First-principles data

formula; symmetry; method; remark; result
V2Se; P4/nmm; r2SCAN+rVV10; metallic, and in good metals electrons carry most of the heat; "B/G 1.63; longitudinal acoustic velocity 4.68 km/s; v_t 2.72 km/s; average speed of sound 3.02 km/s; Debye temperature 358 K; κ_min 0.89 W m⁻¹ K⁻¹"
orthorhombic HfCs2SeS2; Cmcm; r2SCAN+rVV10; -; E_form -1.75 eV per atom
cubic GaNiMgSc; F-43m; r²SCAN; -; "stiffness coefficient c11 119 GPa; stiffness coefficient c12 77.1 GPa; stiffness coefficient c44 69.1 GPa"
orthorhombic AmCsI3; Cmcm; r2SCAN+rVV10; -; E_form -1.71 eV per atom
monoclinic ZnCu2La2; C2/c; r²SCAN; -; "interband part of Im ε(ω) at a photon energy of 0.5 eV 93; interband part of Im ε(ω) at a photon energy of 0.75 eV 65; interband part of Im ε(ω) at a photon energy of 1 eV 53; interband part of Im ε(ω) at a photon energy of 1.25 eV 44; interband part of Im ε(ω) at a photon energy of 1.5 eV 31; interband part of Im ε(ω) at a photon energy of 2 eV 17"
Zr3Nb2Ge3; P63/mcm; r²SCAN; -; volume 18.6 Å³ per atom
PbMn2I6; C2/m; r2SCAN+U+rVV10; -; conduction-band effective mass 0.86 m_0
monoclinic V5CuO12; C2; r2SCAN+U; -; saturation magnetization 0.098 T
trigonal ordered Hg0.8Cd0.2Te; P3m1; r2SCAN+rVV10; -; "average Bader volume of Hg 29.8 Å^3; average Bader volume of Cd 24.6 Å^3; average Bader volume of Te 40.5 Å^3"
trigonal CoZnSrF6; P-31c; r2SCAN+U; -; "electric field gradient (EFG) V_zz at strontium nuclei -2.74 ×10²¹ V/m²; η_Q(Sr) 0.00; magnitude of e²qQ/h at the Sr site 20.2 MHz; highest NQR transition frequency for Sr 3.37 MHz; electric field gradient (EFG) V_zz at zinc nuclei 1.08 ×10²¹ V/m²; η_Q(Zn) 0.00"
orthorhombic YBe2B5O11; Pna21; r2SCAN shifted to the HSE06 gap; -; "long-wavelength limit of the optical refractive index n_∞ 1.63; high-frequency relative permittivity 2.67; index of refraction at 589 nm 1.64; long-wavelength Δn 0.016; Δn at 589 nm 0.017; V-number 79"
hexagonal Ga2Sm; P6/mmm; r²SCAN; -; "wavelength of the reflectance dip 620 nm; R_min at the reflectivity dip 38 %"
BaAuSe2; P4mm; r2SCAN+rVV10; -; volume 28.4 Å³ per atom
triclinic C12H17FN2O3; P-1; HSE06; -; calculated electronic band gap 4.06 eV
tetragonal Mg12Ca; I4/mmm; r²SCAN; -; density of states at the Fermi level 0.33 per eV per atom
monoclinic CrPSe3; P21/m; r2SCAN+rVV10; -; "stiffness coefficient c44 -0.2 GPa; stiffness coefficient c55 8.5 GPa; stiffness coefficient c66 27.6 GPa; stiffness coefficient c15 -1.4 GPa; stiffness coefficient c25 0.0 GPa; stiffness coefficient c35 0.1 GPa"
orthorhombic SnSrOTe; Pnma; r2SCAN+SOC; -; r2SCAN gap with SOC 1.25 eV
ScHf3Fe4; R-3m; r²SCAN; metallic, and in good metals electrons carry most of the heat; "B/G 1.75; longitudinal acoustic velocity 5.22 km/s; v_t 2.98 km/s; average speed of sound 3.31 km/s; Debye temperature 399 K; κ_min 1.0 W m⁻¹ K⁻¹"
Pt7Ga; Fm-3m; r²SCAN; -; E_form -0.23 eV per atom
tetragonal RhMoNbTi; P4mm; r²SCAN; -; "stiffness coefficient c11 340 GPa; stiffness coefficient c12 163 GPa; stiffness coefficient c13 130 GPa; stiffness coefficient c33 362 GPa; stiffness coefficient c44 44.5 GPa; stiffness coefficient c66 54.8 GPa"
Rb3W2Cl9; P63/mmc; r2SCAN+U+rVV10; -; "B/G 2.16; longitudinal acoustic velocity 2.67 km/s; v_t 1.43 km/s; average speed of sound 1.59 km/s; Debye temperature 158 K; κ_min 0.34 W m⁻¹ K⁻¹"
SrAu2GaAl; P4/nmm; r²SCAN; -; "interband part of Im ε(ω) at a photon energy of 0.5 eV 84; interband part of Im ε(ω) at a photon energy of 0.75 eV 45; interband part of Im ε(ω) at a photon energy of 1 eV 32; interband part of Im ε(ω) at a photon energy of 1.25 eV 22; interband part of Im ε(ω) at a photon energy of 1.5 eV 19; interband part of Im ε(ω) at a photon energy of 2 eV 17"
monoclinic Ga3AgY2; Cm; r²SCAN; -; "intraband plasma frequency 3.42 eV; root mean square (RMS) electron velocity on the Fermi surface 4.64 ×10⁵ m/s; product of resistivity and mean free path 21.2 ×10⁻¹⁶ Ω m²; smallest principal plasma frequency 3.11 eV; ħω_p (max) 3.80 eV; product of bulk resistivity and mean free path (ρ_0λ) along the optimal axis 17.8 ×10⁻¹⁶ Ω m²"
orthorhombic Au6HfY; Pmm2; r²SCAN; -; "lightness in the CIE L*a*b* color space 78; CIE 1976 a* coordinate -2; b* coordinate in CIELAB colour space 8; C* (CIELAB color) 9"